Simulation summary

Within ωB97X-D3(BJ), gaseous VO(NH2) (name: amidooxovanadium) is found to have a ZPE correction of 0.730 eV, a lowest harmonic wavenumber ν̃_min of 138 1/cm and a maximum harmonic vibrational wavenumber of 3646 1/cm.
gaseous HfCp2Me2 (name: bis(cyclopentadienyl)dimethylhafnium) was studied in ωB97X-D3(BJ), where its ZPE correction equals 6.566 eV.
Within ωB97X-D3(BJ), gaseous NHCl2 (name: dichloroamine) is found to have a ZPE correction of 0.474 eV.
gaseous SeO2Cl2⁻ (doublet, anion of: dichlorodioxoselenium) was studied in ωB97X-D3(BJ), where its ZPE correction equals 0.216 eV, its lowest harmonic wavenumber ν̃_min equals 73 1/cm and its maximum harmonic vibrational wavenumber equals 1001 1/cm.
Within ωB97X-D3(BJ), gaseous Co(CO)(NO)(OH2)⁺ (doublet, cation of: aqua(carbonyl)(nitrosyl)cobalt) is found to have a ZPE correction of 1.075 eV, a lowest harmonic wavenumber ν̃_min of 49 1/cm and a maximum harmonic vibrational wavenumber of 3900 1/cm.
Within ωB97X-D3(BJ), gaseous Ru(allyl)I(CO) (name: (allyl)(carbonyl)iodoruthenium) is found to have a ZPE correction of 2.216 eV.
gaseous AlH(nPr)⁻ (singlet, anion of: hydrido(propyl)aluminium) was studied in ωB97X-D3(BJ), where its ZPE correction equals 2.637 eV.
Within ωB97X-D3(BJ), gaseous CoClBr (name: bromochlorocobalt) is found to have a ZPE correction of 0.055 eV.
Within ωB97X-D3(BJ), gaseous BMe(AsH3) (name: (arsine)(methyl)boron) (remark: a ground state's spin is unsure) is found to have a ZPE correction of 1.642 eV.
gaseous LaCp2 (name: bis(cyclopentadienyl)lanthanum) was studied in ωB97X-D3(BJ), where its ZPE correction equals 4.559 eV.
gaseous BCpCl2⁺ (doublet, cation of: dichloro(cyclopentadienyl)borane) was studied in ωB97X-D3(BJ), where its ZPE correction equals 2.457 eV.
Within ωB97X-D3(BJ), gaseous GeClBr2 (name: dibromochlorogermyl radical) is found to have a ZPE correction of 0.087 eV.
gaseous MoOBr4 (name: tetrabromooxomolybdenum) was studied in ωB97X-D3(BJ), where its ZPE correction equals 0.197 eV, its lowest harmonic wavenumber ν̃_min equals 26 1/cm and its maximum harmonic vibrational wavenumber equals 1140 1/cm.
Within ωB97X-D3(BJ), gaseous ScCl3(OH2) (name: aquatrichloroscandium) is found to have a ZPE correction of 0.779 eV, a lowest harmonic wavenumber ν̃_min of 68 1/cm and a maximum harmonic vibrational wavenumber of 3896 1/cm.
gaseous iPr-amd⁺ (singlet, rearranged, cation of: the neutral radical of the N,N'-diisopropylacetamidinato ligand) was studied in ωB97X-D3(BJ), where its ZPE correction equals 6.687 eV.
Within ωB97X-D3(BJ), gaseous SiMe3(SH)⁺ (doublet, cation of: trimethyl(sulfanyl)silane) is found to have a ZPE correction of 3.272 eV.
Within ωB97X-D3(BJ), gaseous CoClBr2⁺ (quartet, rearranged, cation of: dibromochlorocobalt) is found to have a ZPE correction of 0.073 eV.
Within ωB97X-D3(BJ), gaseous Si(OMe)(OEt)⁻ (doublet, anion of: ethoxo(methoxo)silicon) (remark: more diffuse functions might bind the anion more; the ion is at best metastable) is found to have a ZPE correction of 3.041 eV.
gaseous AlCl(OH2)⁺ (doublet, cation of: aquachloroaluminium) was studied in ωB97X-D3(BJ), where its ZPE correction equals 0.727 eV, its lowest harmonic wavenumber ν̃_min equals 160 1/cm and its maximum harmonic vibrational wavenumber equals 3803 1/cm.
gaseous TiCl4(PMe3) (name: tetrachloro(trimethylphosphine)titanium) was studied in ωB97X-D3(BJ), where its ZPE correction equals 3.312 eV.
Within ωB97X-D3(BJ), gaseous HfCp2(NH2) (name: amidobis(cyclopentadienyl)hafnium) is found to have a ZPE correction of 5.304 eV.
Within ωB97X-D3(BJ), gaseous PbH⁺ (singlet, cation of: lead monohydride) is found to have a ZPE correction of 0.111 eV and a vibrational constant ω_e of 1795 1/cm.
Within ωB97X-D3(BJ), gaseous GeBr2I (name: dibromoiodogermyl radical) is found to have a ZPE correction of 0.071 eV.
gaseous InH(OH)⁺ (singlet, cation of: hydrido(hydroxo)indium) was studied in ωB97X-D3(BJ), where its ZPE correction equals 0.521 eV.